[r²SCAN with semicore states] amorphous InGaZnO4 of low density (5.53 g/cm³), Zn atom (bonded to 4 O at 1.94 to 2.02 Å) (the lower in coupling of 2 such), defect-free, quenched sample 7 (remark: such values missed their lab check; a learned potential made the glass): quadrupole coupling C_Q of ⁶⁷Zn = 14.2 MHz